Calculated properties

At the HSE06@PBE level, Al7Te10 [#155] (under biaxial strain of +0.5% in the (10-10) plane) (remark: doubtful: the k-points may have missed a band edge, or a crossing of bands) shows a computed band gap of 2.20 eV. As measured, RuS2 (Pa-3) has a band gap of 1.4 eV (laurite, approximate value). At the B3LYP level, pyrite-type RuS2 [Pa-3] shows a computed band gap of 2.19 eV.